{"formula": "Li2TeO3", "sg": "Cc", "case": "-0.5% equibiaxial strain in (100)", "xc": "LDA", "electron effective mass m* [mₑ]": 0.98}